Calculated properties

| formula | symmetry | experimental value | theory | remark | ΔEf [eV atom⁻¹] |
|---|---|---|---|---|---|
| MnAuP | P-62m, no. 189 | - | SevenNet-l3i5 (machine-learned potential) | doubtful: it relaxed to a cell whose proportions differ from the given one's by over 8% | 0.10 |
| SnHg3Hf4O12 | Im-3, no. 204 | - | MACE-MPA-0 (machine-learned potential) | - | -2.43 |
| wurtzite InSb | - | InSb (cubic, F-43m): formation enthalpy -30.5 kJ/mol, or -0.158 eV/atom (298 K) | SCAN | doubtful: it includes the strain energy of another functional's geometry | -0.16 |
| PtZnAl2 | P-3m1, no. 164 | - | DFT (PBE) | doubtful: it includes the strain energy of another functional's geometry | -0.44 |
| LuGaO3 | P6_3cm, no. 185 | - | WC | doubtful: it includes the strain energy of another functional's geometry | -2.76 |
| TiWCB | R3m | - | DFT (PBEsol) | - | -0.49 |
| Pd3Au2InSn2 | Pmm2, no. 25 | - | rVV10 | doubtful: it includes the strain energy of another functional's geometry | -0.20 |
| Nb3CS2 | P-3m1, no. 164 | - | RPBE | doubtful: it includes the strain energy of another functional's geometry | -0.56 |
| ZnB2ZrO6 | R-3 | - | DFT (PBEsol) | doubtful: it includes the strain energy of another functional's geometry | -2.55 |
| SbAlPAs | R3m, no. 160 | - | DFT (PBEsol) | doubtful: it includes the strain energy of another functional's geometry | -0.01 |
| NaLaZr2O6 | P4/mmm, no. 123 | - | LAK | - | -3.51 |
| Sn5C3Ge2 | P3m1, no. 156 | - | SCAN | doubtful: it includes the strain energy of another functional's geometry | 0.70 |
| Ta2ZrC3 | I4/mmm, no. 139 | - | PET-MAD-S 1.6 (machine-learned potential) | - | -0.84 |
| PdNiSi4 | R-3m, no. 166 | - | optB86b-vdW | doubtful: it includes the strain energy of another functional's geometry | -0.23 |
| WAsBr | P-6m2, no. 187 | - | rev-vdW-DF2 | doubtful: it includes the strain energy of another functional's geometry | 0.19 |
| ordered Nb0.5Ta0.5 | Pm-3m, no. 221 | - | DFT (PBEsol) | - | 0.00 |